Computed values

| Compound | System | Theory | Remark | Hf 4f7/2 binding energy (referenced to the vacuum level of the adsorbate-free surface, calibrated to one measured line) [eV] |
|---|---|---|---|---|
| bare monoclinic HfO2(-111) | surface Hf atom (bonded to 6 O, and to Se of the adsorbate; 1.3 Å below the adsorbate-free surface's top heavy atom; one of 2 alike) beside reacted H2Se (split into HSe (on Hf) and H (on O)), coverage 0.76 per nm² | r2SCAN ΔSCF on r2SCAN+rVV10 geometries | its lab check passed, but had no case like this; its calibration, in a metal, may not carry over; other products may be lower; less sure for a transition metal in a compound | 21.57 |